Computed values

Calculations on the reaction Mo((CH3)3CN)2(N(CH3)2)2* → Mo((CH3)3CN)2(N(CH3)2)* + N(CH3)2* on Si-terminated tetragonal MoSi2(112) precovered with 3.6 I per nm² (1.65 nm² cell) with optB88-vdW//rev-vdW-DF2 (remark: the same calculation in rev-vdW-DF2 missed its lab check on clean surfaces' barriers; any barrier to entering the layer is left out; no saddle was found on the path) yield a peak energy of the proposed reaction pathway with respect to the gaseous reactant of -1.94 eV.
Calculations on Tc(Si) in alpha-quartz silicon dioxide (P3221, trigonal) (charge +1, spin 1, about C2 symmetry, nucleus: O with 2 Si at 1.60 to 1.62 Å, 3.98 Å from the atom with the most spin, mean of 2 alike) with HSE06 hybrid DFT yield a ¹⁷O isotropic hyperfine coupling constant of -0.39 MHz, an anisotropic part b of the ¹⁷O hyperfine interaction (A∥ = a_iso + 2b) of -0.42 MHz, a ¹⁷O quadrupole coupling constant of -5.41 MHz, an electric field gradient asymmetry parameter of 0.25, an atomic spin population (Voronoi partitioning) of 0.003 electrons and a p-orbital spin population in the atom's PAW sphere of 0.003 electrons.
Calculations on a single N atom inserted into amorphous TaC (arithmetic mean over the sampled cells, lowest-energy position) with r2SCAN meta-GGA (remark: a most stable site has a host atom moved to another place, and a lower one may have been missed; a learned potential made the glass) yield a shortest N–host distance of 2.03 Å and a coordination number of N of 4.3.
With r2SCAN meta-GGA, we obtain for interstitial N in Ag (Fm-3m) (most stable site, N next to 6 Ag) a Bader charge on N of -1.00 e and a N Bader volume of 9.7 Å^3.
Calculations on the first transition state in the aqueous cleavage of the Sc-N bond of ScF2(H2O)-NHSc(OH)2(H2O) (a cluster model of ScN) by HF2⁻ (3 further explicit waters, etchant at 1 mol/L, a path on which the metal first binds the new group; at this point: Sc-F forms) with B3LYP-D4/C-PCM yield a Sc-N bond distance (bond to the leaving group) of 2.182 Å, an unsigned wavenumber of the imaginary mode of 124 1/cm, a r(Sc–F, forming) of 2.787 Å and a ∠(incoming group···central atom–leaving group) of 76 °.
Calculations on the reaction Mo(CH2CHCH2)Cp(CO)2* → Mo(cyclo[CCHCHCHCH])(CH2CHCH2)(CO)2* + H* on Mo(321) precovered with 10.8 H per nm² (lateral cell area: 1.67 nm²) with harmonic transition-state theory on optB88-vdW//rev-vdW-DF2 (remark: the same calculation in rev-vdW-DF2 missed its lab check on clean surfaces' barriers; the barrier may be too high, as the path starts above the reactants' lowest state; the barrier may be too low, as DFT didn't follow the whole path; may be too fast, as any rise to the separated fragments isn't counted) yield a log10 of the reactive sticking probability at 300 °C, assuming no blocking by the layer of 0.0.
Calculations on La on Zr's site next to a vacancy of O in monoclinic ZrO2 (P21/c) (charge -2, spin 1/2, on the O site with 3 Zr at a mean 2.09 Å, about C1 symmetry, nucleus: Zr with 6 O at 2.16 to 2.46 Å, with the most spin) with r2SCAN on HSE06 geometries (remark: hardly checked against measurements for such a metal; much of the isotropic part may be the PAW potential's error; the isotropic part is numerically unsure by about 3 MHz; the orbital term is left out, and may be large; the isotropic part lacks core polarization; in a test radical the isotropic part was over 25% off the all-electron value) yield a ⁹¹Zr Fermi contact term A_iso of -49.4 MHz.
Calculations on the reaction N-H* + SiHMe3 → N-SiMe3* + H2 (first ligand exchange) on β-Si3N4(0001) terminated with 6.0 NH2 and 6.0 NH groups per nm² (lateral cell size 1.50 nm²) with r2SCAN+rVV10 yield a d(Si–N) of the new bond in the product of 1.72 Å.
Calculations on a Ti atom (bonded to 3 N at 2.01 to 2.09 Å, 2 O at 2.11 to 2.36 Å and 1 F at 2.56 Å; bonded to the added F; in the electrode's outer plane that the polarization points towards) at interstitial F (2.4 Å into the orthorhombic Hf0.5Zr0.5O2 from the electrode's outer plane that the polarization points towards) in a stack of orthorhombic Hf0.5Zr0.5O2 slab between the (111) surfaces of two TiN electrodes, with a further 5.6 O atoms per square nanometre with r2SCAN ΔSCF (remark: atoms' shifts narrowly missed their lab check; one small model of the interface; the oxide has a head-to-head domain wall) yield an E_B(Ti 2p, with defect) − E_B(Ti 2p, same atom without defect) of -0.06 eV.
With LAK on r2SCAN geometries, we obtain for an O atom (bonded to 1 Ga and 3 Zn; 2.86 Å from the defect) at an O vacancy (charge 0; the missing O was bonded to 1 Ga and 2 Zn; nearest metals Zn at 1.6 Å, Zn at 1.6 Å, Ga at 1.6 Å, Zn at 3.3 Å and Zn at 3.4 Å) in amorphous gallium-zinc oxide (1:2 Ga:Zn) (remark: such values missed their lab check; a learned potential made the glass) an electric quadrupole coupling constant C_Q of the O-17 nucleus of -2.82 MHz.
With harmonic transition-state theory on rev-vdW-DF2, we obtain for C–H bond scission of adsorbed CH to C* and H* on Ir(100) (remark: this method missed its lab check on barriers) a log₁₀ of the forward rate constant k_f (s⁻¹) at 200 °C of 3.5, a log₁₀ of the forward rate constant k_f (s⁻¹) at 300 °C of 5.2, a log₁₀ of the forward rate constant k_f (s⁻¹) at 400 °C of 6.4 and a log10(k_rev/s⁻¹) at 300 °C, per site at unit coverages of 4.9.
Calculations on the ligand transfer F* + AlCl(CH3)2 → CH3* + AlFCl(CH3), which hands CH3 to the added Zn atom (originally bonded to 5 F) on ZnF2(110) surface with one added formula unit of ZnF2 (A = 1.65 nm² per surface cell) with r2SCAN+rVV10 (remark: this method missed its lab check on barriers; a higher saddle may lie on the way; a more strongly bound state lies off this path; a surface atom is also pulled from its site) yield an effective activation energy E_a,eff (largest uphill climb from any state to a later one, desorption included) of 2.17 eV.
Calculations on CH3CH(CH3)OH* → CH3CH(CH3)O* + H*, Rh(111), 2.5 Me-amd nm⁻² precoverage (1.57 nm² cell, Me-amd: N,N'-dimethylacetamidinate) with rev-vdW-DF2 (remark: this method missed its lab check on clean surfaces' barriers; it binds differently on the clean surface; the clean surface's cell may differ in width) yield an E_TS(covered) − E_TS(clean), both relative to the gas phase of -0.09 eV.
With r2SCAN-D4//ωB97X-D3(BJ), we obtain for the ligand redistribution Al(CH3)2Cl(g) + SiCl(CH3)3(g) → Al(CH3)Cl2(g) + Si(CH3)4(g) (remark: not checked against measurements) an enthalpy of reaction at 298 K of -43.8 kJ/mol.
With r2SCAN meta-GGA, we obtain for WC (P-6m2) (WC-type structure, in hydrostatic tension) a stress under hydrostatic tension at 0.8% mean linear strain of 9.17 GPa, a stress under hydrostatic tension at 2% mean linear strain of 21.1 GPa, a stress under hydrostatic tension at 4% mean linear strain of 36.9 GPa, a stress under hydrostatic tension at 6% mean linear strain of 48.4 GPa, a stress under hydrostatic tension at 8% mean linear strain of 56.5 GPa and a stress under hydrostatic tension at 10% mean linear strain of 61.8 GPa.
Calculations on the (V(O) + Li(Ga)) complex in monoclinic gallia (charge +2, spin 1, on the Ga site with 4 O at a mean 1.84 Å and the O site with 3 Ga at a mean 1.91 Å, about Cs symmetry, nucleus: Ga with 6 O at 1.94 to 2.12 Å, 3.45 Å from the atom with the most spin, mean of 2 alike) with r2SCAN on HSE06 geometries yield a ⁶⁹Ga nuclear quadrupole coupling eQV_zz/h of -19.6 MHz and an atomic spin population (Voronoi partitioning) of -0.002 electrons.
Calculations on a Zn atom (bonded to 4 O; 3.94 Å from the defect) at interstitial H (charge +1; as a hydroxyl; nearest metals Zn at 2.2 Å, Zn at 2.5 Å, In at 2.6 Å, In at 2.6 Å and In at 2.8 Å) in amorphous indium-zinc oxide (1:2 In:Zn) with HSE06 on r2SCAN geometries (remark: such values missed their lab check; a learned potential made the glass) yield an electric quadrupole interaction constant C_Q(⁶⁷Zn) of 14.4 MHz.
Calculations on HfO2:(Ca,Ta) in the polar Pca2₁ phase, on 3.12% and 6.25% of cation sites respectively (no applied stress, one SQS realization with cell contents Hf29Ta2CaO64) with r2SCAN meta-GGA (remark: not checked against measurements) yield a mean high-frequency relative permittivity of 4.74.
Calculations on an isolated slab with 8 metal-atom layers built from bulk ferroelectric Pca21 HfO2 in the (101) orientation (polar c axis, 1 O replaced by N on the positive surface and as many H⁺ adsorbed on the negative surface per 36 Å² cell) with HSE06 on r2SCAN+rVV10 geometries (remark: not checked against measurements; the bare film is only metastable; sensitive to the arrangement of H) yield an ionisation energy change ΔIE from the bare film (bulk band-edge reference, two-face average) of -0.35 eV.
With optB88-vdW//rev-vdW-DF2, we obtain for AlCpCl2 adsorbed on Al-terminated NiAl(100) (remark: the same calculation in rev-vdW-DF2 missed its lab check on binding energies; an adsorbate's ring lies on the surface, and has nearly left its metal; some starts fell apart, so it may be short-lived) a harmonic-oscillator adsorption free energy at 10 Pa, 200 °C of -1.97 eV, a harmonic-oscillator adsorption free energy at 10 Pa, 300 °C of -1.66 eV and a harmonic-oscillator adsorption free energy at 10 Pa, 400 °C of -1.36 eV.
Calculations on the 18 non-hydroxyl O atoms (those within 4 Å of the defect) at an O vacancy holding two H (charge +2; as one H on metal and a hydroxyl; the missing O was bonded to 1 In, 2 Ga and 1 Zn; nearest metals Ga at 1.8 Å, Ga at 2.3 Å, In at 2.4 Å, Zn at 2.8 Å and Ga at 3.4 Å) in a-In–Ga–Zn–O with cation ratio In:Ga:Zn = 2:3:1 with r2SCAN meta-GGA (remark: not checked against measurements; a learned potential made the glass; without the cell's charged background, about 0.2 eV higher per unit of positive charge) yield a mean initial-state ΔE_B(O 1s) relative to the same atoms with no defect of 0.23 eV.
Calculations on hydrolytic cleavage of the silicon–oxygen bond of the SiO2 model compound SiF3-OSi(OH)2F facilitated by aqueous H3PO4 (3 additional explicit water molecules, 1 M etchant, associative mechanism) with ωB97M-V/SMD//B3LYP-D4 (remark: this method missed its lab check; rough, as its top isn't a saddle) yield a gas-phase electronic contribution to the activation free energy at 25 °C of 50.2 kJ/mol, an implicit solvation term in ΔG‡ (25 °C) of -8.3 kJ/mol, a ZPE contribution to ΔG‡ at 25 °C of -0.5 kJ/mol, a thermal enthalpy correction to ΔG‡ (excluding ZPE) at 25 °C of 0.8 kJ/mol and an activation entropy term −TΔS‡ at 25 °C of -3.3 kJ/mol.
With r2SCAN+rVV10 with HSE06 band edges, we obtain for Al(i) in Mg3CdTe4 (P-43m, cubic) (ordered phase of the alloy, optimal growth conditions for incorporation, Al chemical potential 0 eV relative to its elemental reference) (remark: a lower state may be missing; not checked against measurements) a ΔE_f(q = +2) with the Fermi energy at the VBM of -0.38 eV, a ΔE_f(q = +1) with the Fermi energy at the VBM of 0.65 eV, a ΔE_f(q = -1) with the Fermi energy at the VBM of 5.58 eV, a ΔE_f(q = -2) with the Fermi energy at the VBM of 8.69 eV and a formation energy (E_F = E_g/2) of 2.02 eV.
With r2SCAN+rVV10, we obtain for Cl on Sb's site in Al2SbAs (P-4m2) (an ordered alloy) a d_min(Cl–Al), q = 0 of 2.32 Å and a Cl off-site displacement, q = 0 of 1.06 Å.